Calculated properties

trigonal Cs<sub>3</sub>K(NO<sub>3</sub>)<sub>2</sub> (P-3m1) by DFT-r2SCAN → hole effective mass m<sub>h</sub>* in the (001) plane 40 m_0
hexagonal YCu<sub>3</sub>Al<sub>2</sub> (P6/mmm) by DFT-r2SCAN → principal EFG component V<sub>zz</sub> at the Al site -2.07 ×10²¹ V/m², η<sub>Q</sub>(Al) 0.00, Al quadrupolar coupling magnitude 7.32 MHz, position of the highest-frequency peak in the aluminum NQR spectrum 2.20 MHz
TiTaS4 (C2/m) by r²SCAN+rVV10 → volume 19.4 Å³/atom
syngenite (K<sub>2</sub>Ca(SO<sub>4</sub>)<sub>2</sub>·H<sub>2</sub>O) by DFT-r2SCAN → formation enthalpy -1.99 eV/atom [measured: formation enthalpy -3172 kJ/mol for K2Ca(SO4)2(H2O) (syngenite, 298 K)]
MgPtSi (Pnma) by DFT-r2SCAN → shear modulus of elasticity 36.5 GPa, modulus of elasticity in tension 100 GPa, Poisson ratio 0.37, calculated density 8.57 g/cm³, bulk modulus B 127 GPa, universal elastic anisotropy index 1.5
GdCrI6 (C2) by r²SCAN+U+rVV10 → electron effective mass m<sub>e</sub>* at 8° to [101] 1.0 m_0, electron effective mass m<sub>e</sub>* along the b direction 3.1 m_0, electron effective mass m<sub>e</sub>* at 7° to [10−1] 12 m_0
monoclinic Ba<sub>2</sub>ZnO<sub>3</sub> (C2/c) by DFT-HSE06 → theoretical band-gap energy 4.41 eV
cubic Sc<sub>11</sub>Ir<sub>4</sub> (Fm-3m) by DFT-r2SCAN → shear modulus of elasticity 36.3 GPa, modulus of elasticity in tension 97.8 GPa, Poisson ratio 0.35, calculated density 7.05 g/cm³, bulk modulus B 107 GPa, universal elastic anisotropy index 0.30
trigonal NaInPaCl<sub>6</sub> (P-31c) by r²SCAN+rVV10 → principal EFG component V<sub>zz</sub> at the Na site 0.079 ×10²¹ V/m², η<sub>Q</sub>(Na) 0.00, Na quadrupolar coupling magnitude 0.198 MHz, position of the highest-frequency peak in the sodium NQR spectrum 0.099 MHz, principal EFG component V<sub>zz</sub> at the In site 0.38 ×10²¹ V/m², η<sub>Q</sub>(In) 0.00
ZnV2S4 (Ima2) by DFT-r2SCAN → average Bader volume per Zn atom 13.2 Å3, average Bader volume per V atom 9.7 Å3, average Bader volume per S atom 23.2 Å3
La4Mg5Sn6 (Cmc21) by DFT-r2SCAN → Sn 5p orbital occupancy per atom 3.5, barycentre of the filled part of the Sn 5p band referenced to the Fermi energy -1.98 eV
C26H34Br4Ru2 (P-1) by r²SCAN+rVV10 → density of states effective mass for electrons 4.4 m_0, effective density of states for electrons at T = 300 K 2.3e+20 cm^-3, energy separation between the two lowest conduction bands 0.15 eV, effective mass (holes) 16 m_0, hole density-of-states effective mass 9.6 m_0, N<sub>v</sub> at 300 K 7.4e+20 cm^-3
tetragonal CuAl<sub>5</sub>Se<sub>8</sub> (P-42m) by DFT-r2SCAN → shortest Al–Se distance 2.37 Å, shortest Cu–Se distance 2.43 Å
triclinic Er<sub>2</sub>CuGe<sub>4</sub>O<sub>12</sub> (P-1) by r²SCAN+U → Er 5d orbital occupancy per atom 1.1, DOS-weighted average of E − E<sub>VBM</sub> over occupied Er 5d states -2.85 eV, Cu 3d orbital occupancy per atom 9.2, DOS-weighted average of E − E<sub>VBM</sub> over occupied Cu 3d states -3.01 eV, Ge 4s orbital occupancy per atom 0.5, DOS-weighted average of E − E<sub>VBM</sub> over occupied Ge 4s states -7.39 eV
monoclinic Y<sub>6</sub>Te<sub>5</sub>S (C2/m) by r²SCAN+rVV10 → average Bader volume per Y atom 17.1 Å3, average Bader volume per Te atom 40.2 Å3, average Bader volume per S atom 29.0 Å3
tetragonal SrRh<sub>2</sub>Zn<sub>2</sub>B (P4/mmm) by DFT-r2SCAN → principal EFG component V<sub>zz</sub> at the Zn site -5.60 ×10²¹ V/m², η<sub>Q</sub>(Zn) 0.00, Zn quadrupolar coupling magnitude 16.5 MHz, position of the highest-frequency peak in the zinc NQR spectrum 4.95 MHz, principal EFG component V<sub>zz</sub> at the B site 1.74 ×10²¹ V/m², η<sub>Q</sub>(B) 0.00